PtCu3 (Pm-3m)
functional: r²SCAN
remark: doubtful
mean Fermi velocity: 5.686 10⁵ m/s

L12 Ni3Pt
functional: GGA-PBEsol
remark: doubtful
mean Fermi velocity: 2.438 10⁵ m/s

FePtCoNi (Pmmm)
functional: GGA-PBE
mean Fermi velocity: 3.578 10⁵ m/s
spin polarisation near the Fermi level: -49.60 %
largest spin moment on one atom: 2.917 μB

4H-Ag (P63/mmc), under +6.75% shear between [1-100] and [0001]
functional: LAK
remark: doubtful
mean Fermi velocity: 13.78 10⁵ m/s

ReMn2Si (Fm-3m)
functional: r²SCAN
mean Fermi velocity: 3.424 10⁵ m/s

BaAs2 (P6/mmm), using the BaSi2 cell parameters
functional: PW91
remark: doubtful
mean Fermi velocity: 6.217 10⁵ m/s

AlCd2 (I4/mmm), using the AlAu2 cell parameters
functional: PBE+SOC
remark: doubtful
mean Fermi velocity: 12.45 10⁵ m/s

NiAs-type CrSb (P63/mmc)
functional: LDA
remark: doubtful
mean Fermi velocity: 3.535 10⁵ m/s

PtAu (P-6m2)
functional: GGA-PBEsol
mean Fermi velocity: 7.292 10⁵ m/s
energy relative to the Pm structure: -7.89 meV/atom

AgSn (P63/mmc)
functional: LDA
remark: doubtful
mean Fermi velocity: 10.90 10⁵ m/s

NiBNP (P-6m2), +2.4% biaxial strain in the (0001) plane
functional: LDA
remark: doubtful
mean Fermi velocity: 2.733 10⁵ m/s

PbHfCSn (Pmm2), on the lattice of PbVCSn
functional: LDA
remark: doubtful
mean Fermi velocity: 4.726 10⁵ m/s

PtMn3 (Pm-3m)
functional: GGA-PBEsol
remark: doubtful
mean Fermi velocity: 3.506 10⁵ m/s

Sn2Al (I4/mmm)
functional: optB88-vdW
remark: doubtful
mean Fermi velocity: 10.41 10⁵ m/s

WMn2Sn (Fm-3m), +3.6% equibiaxial strain in (001)
functional: GGA-PBE
mean Fermi velocity: 2.389 10⁵ m/s
energy relative to the unstrained cell: 42.28 meV/atom
mean in-plane stress, positive in tension: 12.82 GPa

FeCo3 (Pm-3m)
functional: optB88-vdW
remark: doubtful
mean Fermi velocity: 2.936 10⁵ m/s

LuTl3 (Pm-3m), using the LaTl3 cell parameters
functional: r²SCAN
mean Fermi velocity: 6.414 10⁵ m/s

InBi (P4/nmm), +0.5% equibiaxial strain in (001)
functional: LDA
remark: doubtful: the k-mesh, or the interpolation on it, may be too coarse
mean Fermi velocity: 6.223 10⁵ m/s

PdAu (R-3m), uniaxial strain ε = +2.4% along [1-100]
functional: GGA-PBEsol
mean Fermi velocity: 4.898 10⁵ m/s
energy relative to the unstrained cell: 3.105 meV/atom
uniaxial stress, positive in tension: 2.703 GPa

HfMoN2 (P-3m1), uniaxial strain ε = +1.5% along [1-100]
functional: r²SCAN
remark: doubtful
mean Fermi velocity: 3.494 10⁵ m/s

V2SiGe (Pmmm)
functional: GGA-PBE
remark: doubtful
mean Fermi velocity: 4.000 10⁵ m/s

GaAlNSb (P3m1)
functional: r²SCAN
remark: doubtful
mean Fermi velocity: 8.701 10⁵ m/s

TiS2 (P-3m1), +3% equibiaxial strain in (0001)
functional: LDA
mean Fermi velocity: 3.016 10⁵ m/s
energy relative to the unstrained cell: 16.86 meV/atom
mean in-plane stress, positive in tension: 5.029 GPa

AuIn (Pm-3m)
functional: PBE+D3
remark: doubtful
mean Fermi velocity: 10.09 10⁵ m/s

PtP2 (P-3m1)
functional: LDA
remark: doubtful
mean Fermi velocity: 9.143 10⁵ m/s

SbAlP2 (R3m)
functional: GGA-PBEsol
mean Fermi velocity: 4.259 10⁵ m/s
elastic constant C11: 89.76 GPa
elastic constant C12: 38.91 GPa
elastic constant C13: 14.17 GPa
elastic constant C33: 43.41 GPa
elastic constant C44: -20.70 GPa

L12 Ni3Si, pressurized to 10 GPa
functional: WC
mean Fermi velocity: 1.727 10⁵ m/s

NbRe2 (I4/mmm)
functional: optB88-vdW
remark: doubtful
mean Fermi velocity: 5.825 10⁵ m/s

InGaNSb (P3m1)
functional: PBE+D4
remark: doubtful
mean Fermi velocity: 4.354 10⁵ m/s

B2 CoAl (Pm-3m)
functional: r²SCAN
remark: doubtful
mean Fermi velocity: 3.442 10⁵ m/s

TiCoAgAl (P4mm), -1.2% equibiaxial strain in (001)
functional: GGA-PBEsol
remark: doubtful
mean Fermi velocity: 2.446 10⁵ m/s

CuIn (Pm-3m)
functional: PBE+D3(BJ)
remark: doubtful
mean Fermi velocity: 11.36 10⁵ m/s